OH-terminated monoclinic HfO$_{2}$($\bar{1}$11) (2.3 terminal and 2.3 bridging OH nm⁻²), reaction C3H9OSi* + H* → C3H10OSi at a full inhibitor layer of (dimethylamino)trimethylsilane (bound by SiMe3(NMe2) + H* → SiC3H9* + C2H7N; 3.1 per nm²), in-plane cell area 1.31 nm² / transition-state theory on ωB97M-V//r2SCAN+rVV10 (remark: r2SCAN+rVV10 missed its lab check on layers' densities and losses) / −k$_{B}$ d ln k$_{des}$/d(1/T) of the gaseous product at 250 °C: 1.29 eV / lg(k$_{des}$/s⁻¹) for gaseous product desorption, T = 250 °C: 5.9